Within PW91, germanium in P43212 (remark: doubtful: it includes the strain energy of another functional's geometry) is found to have an E − E_lonsdaleite of 122.0 meV per atom.